4H-Ge ((0001)-plane biaxial strain: -1%) was studied in GGA-PBEsol, where its lowest zone-center optical phonon frequency (negative if imaginary) equals 46.70 1/cm.

Within MACE-MPA-0 (machine-learned potential), Sn2CdMgO6 (space group R3) is found to have a lowest zone-center optical phonon frequency (negative if imaginary) of 115.9 1/cm.

Within GGA-PBE, PdCo3Si4 (space group R3) is found to have a lowest zone-center optical phonon frequency (negative if imaginary) of 127.6 1/cm.

Within GGA-PBEsol, ThAl (space group Cmcm) is found to have a lowest zone-center optical phonon frequency (negative if imaginary) of 79.97 1/cm.

Within SevenNet-l3i5 (machine-learned potential), trigonal Te is found to have a lowest zone-center optical phonon frequency (negative if imaginary) of 59.01 1/cm.

Within GGA-PBE, NiCoSi (space group F-43m) (with the lattice vectors of PtNiSi) is found to have a lowest zone-center optical phonon frequency (negative if imaginary) of 157.1 1/cm.

Within PET-OMat-S (machine-learned potential), Cu2InGaO4 (space group P-3m1) is found to have a lowest zone-center optical phonon frequency (negative if imaginary) of 36.30 1/cm.

HfSe2 (space group I-42d) was studied in GGA-PBE, where its lowest zone-center optical phonon frequency (negative if imaginary) equals 43.12 1/cm.

Within MACE-MPA-0+D3(BJ) (machine-learned potential), SbBN2 (space group R3) is found to have a lowest zone-center optical phonon frequency (negative if imaginary) of -47.34 1/cm.

Within GFN1-xTB (tight binding), GeSi3 (space group R3m) (+4.5% equibiaxial strain in (0001), other strain components zero) is found to have a lowest zone-center optical phonon frequency (negative if imaginary) of 83.33 1/cm.

Within GFN1-xTB (tight binding), W3TaS8 (space group Pmm2) is found to have a lowest zone-center optical phonon frequency (negative if imaginary) of 20.90 1/cm.

Ni3Co (space group Cmmm) was studied in MEAM (force field), where its lowest zone-center optical phonon frequency (negative if imaginary) equals 162.9 1/cm.

Within GGA-PBE, Na2TiMoO6 (space group P4/mmm) is found to have a lowest zone-center optical phonon frequency (negative if imaginary) of -204.7 1/cm.

Ga2PAs (space group Pmn2_1) ((001)-plane biaxial strain: +1%) was studied in GGA-PBEsol, where its lowest zone-center optical phonon frequency (negative if imaginary) equals 72.71 1/cm.

Within r²SCAN, Al2AsSb (space group P-4m2) is found to have a lowest zone-center optical phonon frequency (negative if imaginary) of 86.41 1/cm.

Ga2CO (space group P-6m2) was studied in GGA-PBE, where its lowest zone-center optical phonon frequency (negative if imaginary) equals -100.8 1/cm.

BiNO4 (space group I41/amd) was studied in SevenNet-l3i5 (machine-learned potential), where its lowest zone-center optical phonon frequency (negative if imaginary) equals -181.7 1/cm.

Within PET-MAD-S 1.6 (machine-learned potential), Ag2ClBr (space group P4/nmm) is found to have a lowest zone-center optical phonon frequency (negative if imaginary) of 10.88 1/cm.

Within GGA-PBE, wurtzite AlAs is found to have a lowest zone-center optical phonon frequency (negative if imaginary) of 70.79 1/cm.

Within Stillinger-Weber (force field), a 2D slab of MoWS4 (under an in-plane biaxial strain of +0.5%) is found to have a lowest zone-center optical phonon frequency (negative if imaginary) of 141.2 1/cm.

Within GGA-PBE, NiMoSi (space group F-43m) is found to have a lowest zone-center optical phonon frequency (negative if imaginary) of 233.9 1/cm.

Within PET-OMat-S (machine-learned potential), TaGaSr2O6 (space group Fm-3m) (+3% equibiaxial strain in (110), other strain components zero) is found to have a lowest zone-center optical phonon frequency (negative if imaginary) of -91.53 1/cm.

Within EAM (force field), B2 AlCo (-1% [111] uniaxial strain) is found to have a lowest zone-center optical phonon frequency (negative if imaginary) of 370.6 1/cm.

B2 AlNi (space group Pm-3m) (+1.5% biaxial strain in the (111) plane) was studied in EAM (force field), where its lowest zone-center optical phonon frequency (negative if imaginary) equals 303.3 1/cm.

SnAl2CdO6 (space group P-3m1) (+1.5% equibiaxial strain in (0001), other strain components zero) was studied in r2SCAN+D3(BJ), where its lowest zone-center optical phonon frequency (negative if imaginary) equals 42.85 1/cm.

Within GGA-PBEsol, MgNaAs (space group P4/nmm) ((001)-plane biaxial strain: -2.25%) is found to have a lowest zone-center optical phonon frequency (negative if imaginary) of 98.08 1/cm.

Within LDA, tetragonal SiS2 (space group I-42d) ((001)-plane biaxial strain: -0.75%) is found to have a lowest zone-center optical phonon frequency (negative if imaginary) of 120.3 1/cm, an ε∞ (isotropic average) of 5.809, a n∞ (orientational average) of 2.410 and a signed birefringence (nε − nω) of 0.041.

GaIn2NAs2 (space group Imm2) was studied in SevenNet-0 (machine-learned potential), where its lowest zone-center optical phonon frequency (negative if imaginary) equals 42.62 1/cm.

Within GGA-PBEsol, Zn5CdSTe5 (space group P3m1) is found to have a lowest zone-center optical phonon frequency (negative if imaginary) of 23.39 1/cm.

Sn2LaKO6 (space group P4/mmm) was studied in r²SCAN, where its lowest zone-center optical phonon frequency (negative if imaginary) equals 58.47 1/cm.

Within PBE+D3(BJ), MoSTe (space group R3m) (+3% biaxial strain in the (0001) plane) is found to have a lowest zone-center optical phonon frequency (negative if imaginary) of 160.9 1/cm.

Within PET-OMAD-S (machine-learned potential), SnGe (space group P6_3mc) ((11-20)-plane biaxial strain: -1.2%) is found to have a lowest zone-center optical phonon frequency (negative if imaginary) of 33.08 1/cm.